Calculated properties

1. MoV2B6 (P6/mmm, No. 191): PBEsol cell parameter a 5.219 Å, unit cell dimension c 3.055 Å
2. Sn5Ge3Si4 (P3m1, No. 156), Sb(Sn) (site 4 of 5), x_Sb = 6.67%: LDA (remark: doubtful) M_tot per cell 0.001 μ_B, largest local magnetic moment (spin contribution) 0.000 μ_B
3. MoNb3 (P4/mmm, No. 123), Va(Mo)⁰, 32-atom supercell: PBEsol near-Fermi-level density of states (DOS, window half-width ≈ 0.4 eV) 1.118 states/eV per atom
4. Ti2Ru3Ni2Al3 (P4mm), (110) surface, 6.4 Å film: HSE06 electron work function 4.72 eV
5. BiPd9Ca2 (P4/mmm, No. 123), Va(Pd)⁰ (site 2 of 4), 24-atom supercell: HSE06 near-Fermi-level density of states (DOS, window half-width ≈ 0.4 eV) 0.320 states/eV per atom
6. Al3Ti, thin (111)-oriented layer, approx. thickness 9 Å, Ir instead of the outermost Al: PBEsol calculated VBM–CBM gap 0.00 eV
7. Ti4CO (110) surface (I41md, No. 109), film thickness 4.9 Å: LDA electron work function 2.83 eV
8. Al2AuPtLa, thin (100)-oriented layer, film thickness ~9 Å, plane indexed on the ordered lattice: r2SCAN electron work function 3.94 eV